Computed values

Compound  Space group  Method  Average bond length from Al to its 6 closest atoms [Å]
yttrium scandium aluminum nitride (YSc₂AlN₄)  Cmmm  GGA-PBE  2.170